Simulation summary

Task: estimate the RPBE//rev-vdW-DF2 result for the reaction CH3OH* → CH2OH* + H* on Mo(110) precovered with 2.3 acac per nm² (1.75 nm² cell, acac: acetylacetonate) (remark: the layer has a lower arrangement that the search missed; the barrier may be too high, as the path starts above the reactants' lowest state).
Answer: activation barrier relative to the adsorbed reactant 1.21 eV and Ea of the reverse step, with the products adsorbed apart as the reference 1.00 eV

Q: What does LAK on r²SCAN geometries give for an O atom (bonded to 1 Ga and 3 Zn; to 1 Ga and 2 Zn without the defect; 2.49 Å from the defect) at interstitial H (charge -1; as H on metal; nearest metals Zn at 1.7 Å, Ga at 1.7 Å, Ga at 2.7 Å, Zn at 2.8 Å and Zn at 3.1 Å) in amorphous GaZnO_x (Ga/Zn = 1/2) (remark: such values missed their lab check; a learned potential made the glass; usually not the lowest form at this charge)?
A: The ¹⁷O QCC (C_Q) is 2.84 MHz.

Q: What does harmonic transition-state theory on r²SCAN+rVV10//rev-vdW-DF2 give for Si2H6* dissociation to SiH3SiH2* and H* on the Ni/Si-terminated NiSi(111) surface at a preadsorbed CO coverage of 8.6 nm⁻² (1.16 nm² cell) (remark: the same calculation in rev-vdW-DF2 missed its lab check on clean surfaces' barriers; the surface itself rearranges; the layer rearranges into a higher form than its reference, and a lower one may exist)?
A: The log10 of the forward rate constant in s⁻¹ at 200 °C is -1.2, the log10 of the forward rate constant in s⁻¹ at 300 °C is 1.0, the log10 of the forward rate constant in s⁻¹ at 400 °C is 2.6, the common logarithm of the rate constant of the back reaction in s⁻¹ per site, at 300 °C and unit coverages is 4.6 and the log10 of the reactive uptake coefficient at 300 °C, excluding site blocking by the layer is -11.8.

Q: What does harmonic transition-state theory on r²SCAN+rVV10//rev-vdW-DF2 give for the reaction Ir(C2H4)2(acac)* → Ir(C2H4)2* + acac* on Ir(211) precovered with 6.6 CH3 per nm² (1.82 nm² cell, acac: acetylacetonate) (remark: the same calculation in rev-vdW-DF2 missed its lab check on clean surfaces' barriers; the barrier may be far too high, as the path may not begin at the reactant's lowest pose; DFT didn't follow the whole path; may be too fast, as any rise to the separated fragments isn't counted)?
A: The log10 of the forward rate constant in s⁻¹ at 200 °C is 6.2, the log10 of the forward rate constant in s⁻¹ at 300 °C is 6.9 and the log10 of the forward rate constant in s⁻¹ at 400 °C is 7.4.

Task: estimate the r²SCAN+rVV10 result for one C atom on free-standing graphene with a six-atom hole (one ring) whose 6 rim atoms each carry one H (at the transition state for passing through) (remark: changing places with one of the sheet's atoms may be far easier).
Answer: highest harmonic normal-mode frequency of the guest with all host atoms fixed 873 cm-1, guest harmonic frequency ω (mode 2 in descending order, sheet held rigid) 711 cm-1 and guest harmonic frequency ω (mode 3 in descending order, sheet held stationary) 364 cm-1

Task: estimate the r²SCAN+rVV10//rev-vdW-DF2 result for cyclo[CH(SiCl2)CHCHCHCH]* → Cp(ads) + SiCl2* on the Si/Ti-terminated (0001) surface of Ti5Si3 (remark: the same calculation in rev-vdW-DF2 missed its lab check; run without spin, with rev-vdW-DF2's change with spin added; the program warned about an electronic state; the saddle has no imaginary mode on a rigid slab; the barrier may be too low, as DFT didn't follow the whole path).
Answer: activation barrier relative to the adsorbed reactant 0.15 eV

Task: estimate the r²SCAN+rVV10 result for magnesium-doped HfO2, antipolar orthorhombic phase (Pbca), 6.25% of cation sites doped, 3.12% of oxygen sites vacant as compensation (clamped to the polar phase's (001) plane at -2% biaxial strain, in its own lowest orientation, one quasi-random Hf30Mg2O62 cell) (remark: not checked against measurements).
Answer: short lattice constant of the pseudocubic cell 4.923 angstrom, pseudocubic lattice parameter bpc, with apc ≤ bpc ≤ cpc 5.100 angstrom and largest pseudocubic lattice parameter 5.208 angstrom

Q: What does ωB97M-V//ωB97X-D3(BJ) give for the gas-phase dissociation GaMe2(PH3)⁻ (in loosely held pieces) → GaMe2⁻ + PH3 (remark: not checked against measurements)?
A: The dissociation energy D_0 is 0.13 eV.

Task: estimate the PBEsol on HSE06 geometries result for Mg on Si's site next to interstitial Li in alpha-quartz SiO2 in P3221 (charge 0, spin 1/2, about C1 symmetry, nucleus: Si with 4 O at 1.60 to 1.63 Å, 3.73 Å from the atom with the most spin).
Answer: N↑ − N↓ in the atom's Voronoi cell 0.000 electrons

Q: What does DD-PBE0 on HSE06 geometries give for a Zn–Cd defect pair (Zn_{Ga}–Cd_{Ga}) in GaP (charge -1, spin 1/2, about Cs symmetry, nucleus: P with 3 Ga at 2.33 to 2.35 Å and 1 Cd at 2.51 Å, 4.07 Å from the atom with the most spin)?
A: The N↑ − N↓ in the atom's Voronoi cell is 0.082 electrons.

Task: estimate the LAK on r²SCAN geometries result for the 36 Zn atoms in amorphous phase of In-Ga-Zn-O with 2:1:3 cation stoichiometry (defect-free, quenched sample 3) (remark: such values missed their lab check; a learned potential made the glass).
Answer: mean absolute ⁶⁷Zn quadrupolar coupling constant C_Q over all sites 23.2 MHz and magnitude of the ⁶⁷Zn quadrupole coupling constant C_Q averaged over the 31 atoms with 4 O nearest neighbors 21.8 MHz

Q: What does LAK on r²SCAN geometries give for InAs (space group F-43m) doped with 5.6×10²⁰ cm⁻³ Zr occupying 3.12% of the In sublattice (periodic array of neutral dopants, at the undoped r2SCAN+rVV10 lattice, site symmetry 222, no spin-orbit coupling) (remark: not checked against measurements; another form is close in energy, and other methods may prefer it; dopant states pin the Fermi level, so the carrier count is an estimate)?
A: The centroid of the minority-spin Zr d resonance in the conduction band, measured from the valence band maximum is 2.16 eV, the lower band edge of the minority-spin Zr d states inside the conduction band, above EV is 1.85 eV, the E_top of the minority-spin Zr d conduction-band level − E_VBM is 2.55 eV, the filling of the minority-spin CB level with Zr d character is 0.0 % and the Zr-projected weight of the minority-spin Zr d level within the conduction band is 41 %.